DFT results

The (0001) surface plane of B6Ba2S12Sr in R-3, No. 148 was studied in r2SCAN, where its ionization potential equals 6.32 eV.

The (001) surface plane of BaO10V4 in C2/m, No. 12 was studied in r2SCAN, where its ionization potential equals 5.45 eV.

The (100) surface plane of ordered Ge0.25Si0.75C in I-42m, No. 121 was studied in r2SCAN+rVV10, where its ionization potential equals 5.64 eV.

The (100) surface plane of BeGa2Se4 in I-4, No. 82 was studied in r2SCAN+rVV10, where its ionization potential equals 5.99 eV.

The (11-24) surface plane of NiAs-type baria was studied in r2SCAN, where its ionization potential equals 3.11 eV. Measurements on BaO (Fm-3m) find an ionisation energy of 5 eV (photoemission threshold).

Within r2SCAN, the (0001) surface plane of Ca4S3Se2Sn in R-3m, No. 166 is found to have an ionization potential of 5.35 eV.

The (010) surface of Ba4Nb2O9 in P2/c was studied in r2SCAN, where its ionization potential equals 3.53 eV.

Within r2SCAN, the (001) surface plane of O6Si2Ti in P-1, No. 2 is found to have an ionization potential of 8.46 eV.

The (001) surface of BiCo2SbS2 in P21 (no spin) was studied in r2SCAN+rVV10, where its ionization potential equals 4.63 eV.

The (011) surface plane of MgMoO4 (magnesium molybdate) in Cmcm, No. 63 was studied in r2SCAN, where its ionization potential equals 8.10 eV.

Within r2SCAN+rVV10, the (0001) surface of CsAu3S2 in P-3m1 is found to have an ionization potential of 3.98 eV.

Within r2SCAN+rVV10, the (100) surface plane of Ag2BaGeS4 in I222, No. 23 is found to have an ionization potential of 5.37 eV.

Within r2SCAN+rVV10, the (010) surface plane of molybdite (molybdic anhydride) is found to have an ionization potential of 8.87 eV. As measured, MoO3 (Pnma) has an ionisation energy of 9.5 eV.

Within r2SCAN+U+rVV10, the (01-1) surface of Ni(NO3)2 in P-1 is found to have an ionization potential of 7.45 eV.

The (10-14) surface plane of dolomite-type B2MgO6Sn was studied in r2SCAN, where its ionization potential equals 7.13 eV.

Within r2SCAN, the (010) surface plane of K2PdSb2 in Cmcm, No. 63 is found to have an ionization potential of 2.74 eV.

Within r2SCAN, the (001) surface plane of Be5O4Te in P-42_1m, No. 113 is found to have an ionization potential of 5.26 eV.

Within r2SCAN, the (100) surface plane of CdH2O4Sn in C2/m, No. 12 is found to have an ionization potential of 5.84 eV.

The (10-12) surface of BaNd2Ir2H12Te in P-3m1 was studied in r2SCAN (remark: 4f levels left out), where its ionization potential equals 5.33 eV.

Within r2SCAN, the (001) surface plane of S17Se6Zn24 in I-4m2, No. 119 is found to have an ionization potential of 4.70 eV.

Within r2SCAN, the (010) surface plane of As6HfO24Sc4Zn in Cm, No. 8 is found to have an ionization potential of 7.55 eV.

The (001) surface plane of ordered MgSe0.5S0.5 in Pnma, No. 62 was studied in r2SCAN, where its ionization potential equals 5.97 eV.

Within r2SCAN, the (100) surface plane of BAs (boron monoarsenide) in P4_2/mnm, No. 136 is found to have an ionization potential of 4.91 eV.

Within r2SCAN, the (011) surface plane of weberite-type O7TaY3 in C222_1, No. 20 is found to have an ionization potential of 6.43 eV.

Within r2SCAN, the (100) surface of Sr3SbI3 in I4132 is found to have an ionization potential of 4.15 eV.

The (10-1) surface of Mg3Zn5Pt4O16 in P2/m was studied in r2SCAN, where its ionization potential equals 4.06 eV.

The (010) surface plane of Ca7O48Ta16Te in Cm, No. 8 was studied in r2SCAN, where its ionization potential equals 4.89 eV.

Within r2SCAN, the (11-20) surface plane of CuSe2Ti in R3m, No. 160 is found to have an ionization potential of 4.77 eV.

The (11-1) surface plane of ordered Zr0.5Ti0.5O2 in P2/c, No. 13 was studied in r2SCAN+rVV10, where its ionization potential equals 7.52 eV.

The (0001) surface plane of Hf5O12Tl4 in P-3, No. 147 was studied in r2SCAN+rVV10, where its ionization potential equals 5.39 eV.

The (130) surface plane of AuBaInS3 in Cmcm, No. 63 was studied in r2SCAN+rVV10, where its ionization potential equals 4.69 eV.

The (112) surface plane of Cr4Ni3O9 in C2/c, No. 15 was studied in r2SCAN, where its ionization potential equals 5.00 eV.